Calculated properties

With PBEsol on HSE06 geometries, we obtain for Os<sub>Hf</sub> in monoclinic hafnium oxide (P2<sub>1</sub>/c) (charge -1, spin 1/2, about C1 symmetry, nucleus: Hf with 7 O at 2.05 to 2.23 Å, 3.16 Å from the atom with the most spin) (remark: hardly checked against measurements for such a metal; the isotropic part lacks core polarization) a Hf-177 isotropic HFCC of 23.9 MHz and a dipolar ¹⁷⁷Hf hyperfine coupling constant T (A∥ = a<sub>iso</sub> + 2T) of 0.63 MHz.